DFT results

1. NaLi2In3Rh4F24 (space group R-3): r2SCAN crystallographic density D$_x$ 4.86 g cm⁻³, formation energy with respect to competing phases 15 meV/atom
2. In4HfSe2S6 (space group R3m): r²SCAN+rVV10 crystallographic density D$_x$ 5.24 g cm⁻³, formation energy with respect to competing phases 36 meV/atom, cohesive energy 4.11 eV/atom
3. 6H-GaAs (space group P6$_3$mc, No. 186): r2SCAN crystallographic density D$_x$ 5.28 g cm⁻³, formation energy with respect to competing phases -450 meV/atom, cohesive energy 3.31 eV/atom [lab value: GaAs (zincblende, F-43m): density 5.32 g/cm³ (300 K), cohesive energy 155 kcal/mol, or 3.36 eV per atom]
4. Ba$_2$IrO$_4$ (space group I4/mmm, No. 139): r2SCAN crystallographic density D$_x$ 8.20 g cm⁻³, formation energy with respect to competing phases 14 meV/atom, cohesive energy 5.35 eV/atom, DOS(E$_F$) 0.38 per eV per atom
5. CsBa$_{14}$GdNi$_{16}$O$_{32}$ (space group Pm, No. 6): r²SCAN+U crystallographic density D$_x$ 6.04 g cm⁻³, formation energy with respect to competing phases 60 meV/atom
6. Ba$_{40}$NbGeBi$_{14}$O$_{16}$ (space group I4/mmm, No. 139): r²SCAN+rVV10 crystallographic density D$_x$ 6.03 g cm⁻³, formation energy with respect to competing phases 106 meV/atom, cohesive energy 4.32 eV/atom, DOS(E$_F$) 0.00 per eV per atom
7. CuZnAl$_2$GeAs$_3$S$_2$ (space group C222, No. 21): r2SCAN crystallographic density D$_x$ 4.34 g cm⁻³, cohesive energy 3.66 eV/atom
8. Tl$_2$Mg$_{12}$Cd$_4$InAlSe$_{18}$ (space group P1, No. 1): r2SCAN crystallographic density D$_x$ 4.34 g cm⁻³, formation energy with respect to competing phases 29 meV/atom, cohesive energy 3.27 eV/atom
9. NaNd$_3$Al$_2$O$_8$ (space group Amm2, No. 38): r2SCAN crystallographic density D$_x$ 6.35 g cm⁻³, formation energy with respect to competing phases 24 meV/atom
10. HfTi4N5 (space group I4/mmm): r2SCAN crystallographic density D$_x$ 7.31 g cm⁻³, formation energy with respect to competing phases 29 meV/atom, cohesive energy 6.81 eV/atom, DOS(E$_F$) 0.43 per eV per atom
11. ThTiN2 (space group Pmmn): r2SCAN crystallographic density D$_x$ 9.49 g cm⁻³, formation energy with respect to competing phases 69 meV/atom, cohesive energy 6.82 eV/atom, DOS(E$_F$) 0.27 per eV per atom
12. CuAl$_2$O$_4$ (space group P4$_1$22, No. 91): r²SCAN+U crystallographic density D$_x$ 4.59 g cm⁻³, formation energy with respect to competing phases 50 meV/atom [lab value: CuAl2O4 (spinel, Fd-3m): density 4.6 g/cm³ (X-ray density)]
13. VNi$_4$Pt$_6$Au$_3$ (space group P4/mmm, No. 123): r2SCAN crystallographic density D$_x$ 16.95 g cm⁻³, formation energy with respect to competing phases 60 meV/atom, cohesive energy 4.99 eV/atom, DOS(E$_F$) 0.77 per eV per atom
14. HfTaSi (space group P$\bar{6}$2m, No. 189): r2SCAN crystallographic density D$_x$ 12.26 g cm⁻³, formation energy with respect to competing phases 100 meV/atom, cohesive energy 6.97 eV/atom, DOS(E$_F$) 0.89 per eV per atom
15. CaY$_4$Sb$_4$Te (space group P4/nmm, No. 129): r2SCAN crystallographic density D$_x$ 5.52 g cm⁻³, formation energy with respect to competing phases 12 meV/atom, cohesive energy 4.59 eV/atom, DOS(E$_F$) 0.09 per eV per atom
16. rhombohedral GeSe: r²SCAN+rVV10 crystallographic density D$_x$ 5.48 g cm⁻³, formation energy with respect to competing phases 54 meV/atom, cohesive energy 3.56 eV/atom [lab value: GeSe (Pnma): density 5.6 g/cm³, cohesive energy 642 kJ/mol (heats of formation)]